First-principles data

Ti2NbAl5 in Pmm2 was studied in DFT-LDA (remark: doubtful: it includes the strain energy of another functional's geometry), where its E_f equals -0.40 eV atom⁻¹. TiRuNi2Si8 in P2/m (under 4 GPa pressure) was studied in rSCAN, where its density of states N(E) averaged over approximately E_F ± 0.4 eV equals 0.252 states/eV per atom.